DFT results

TiTa2W3Ru3Sn in P4/nmm; HSE06 hybrid DFT; calculated energy band gap: 0.00 eV
NaGaGeO4 in Pnma, No. 62; HSE06 hybrid DFT; calculated energy band gap: 4.64 eV
germanium(II) selenide in Pbam, No. 55; HSE06 hybrid DFT; calculated energy band gap: 0.71 eV; vs lab value: GeSe (orthorhombic, Pnma): band gap = 1.16 eV
Al5BO5 in P3; DD-r2SCANH; calculated energy band gap: 4.44 eV
technetium(III) bromide in Pmmn, No. 59; HSE06 hybrid DFT; calculated energy band gap: 1.51 eV
Li3BaYCd2Sb4 in P3m1; HSE06 hybrid DFT; calculated energy band gap: 0.62 eV
lanthanum aluminum nitride LaAlN2 in I-42d, No. 122; HSE06 hybrid DFT; calculated energy band gap: 3.27 eV
YScTe2Se2 in P21/c, No. 14; HSE06 hybrid DFT; calculated energy band gap: 1.01 eV
boric oxide in Fdd2, No. 43; HSE06 hybrid DFT; calculated energy band gap: 7.69 eV; vs lab value: B2O3 (amorphous): optical gap = 7.2 eV
zinc beryllium oxide Zn2BeO3 in Cmc21, No. 36; HSE06+D3; calculated energy band gap: 4.03 eV
calcium vanadium tungsten sulfide CaV2W4S12 in P-31m, No. 162; HSE06 hybrid DFT; calculated energy band gap: 1.26 eV
bismuth titanium oxide Bi2Ti3O9 in Cc, No. 9; r2SCANh; calculated energy band gap: 3.41 eV
AlB4P4N in R3m, No. 160; DD-r2SCANH; calculated energy band gap: 2.02 eV
TiGeO4 in P21/c, No. 14; r2SCAN meta-GGA; calculated energy band gap: 1.95 eV
SnAs2 in Pbam; HSE06 hybrid DFT; calculated energy band gap: 0.78 eV
indium niobium oxide InNbO3 in R-3, No. 148; r2SCANh; calculated energy band gap: 1.65 eV